Calculations on Ti5Cr (P4/mmm) with PET-OMat-S (machine-learned potential) yield a frequency of the lowest Γ-point optical mode (negative values denote imaginary frequencies) of 73.67 cm⁻¹.
With PET-OMat-S+D3(BJ) (machine-learned potential), we obtain for In3Al2P2As3 (R3m) a frequency of the lowest Γ-point optical mode (negative values denote imaginary frequencies) of 33.42 cm⁻¹.